Simulation summary

At the HSE06 hybrid DFT level, BeScAlO4 in No. 62 shows a theoretical energy gap of 6.7 eV. At the HSE06 hybrid DFT level, Zr2CI2 in No. 164 shows a theoretical energy gap of 0.0 eV. According to HSE06 hybrid DFT, ZnGa2SnAs4 in No. 82 has a theoretical energy gap of 0.9 eV. According to r2SCAN meta-GGA, MgScHfN3 in Imm2 has a theoretical energy gap of 0.9 eV. According to HSE06 hybrid DFT, InAs3O6 in No. 4 has a theoretical energy gap of 4.1 eV. According to HSE06 hybrid DFT, Bi2TeS2 in No. 156 has a theoretical energy gap of 1.1 eV. At the HSE06 hybrid DFT level, BaTeSe3 in No. 62 shows a theoretical energy gap of 0.0 eV. At the HSE06 hybrid DFT level, GaSb5 in No. 156 shows a theoretical energy gap of 0.0 eV. At the HSE06 hybrid DFT level, HfZrSe4 in P-3m1 shows a theoretical energy gap of 1.0 eV. According to HSE06 hybrid DFT, TlGaO3 in No. 12 has a theoretical energy gap of 1.8 eV. At the DD-RSH-CAM with spin-orbit coupling level, Cd3I5 in No. 156 shows a theoretical energy gap of 3.3 eV. At the r2SCAN meta-GGA level, Mg9W12(OH)2S24Br16 in No. 5 shows a theoretical energy gap of 1.7 eV.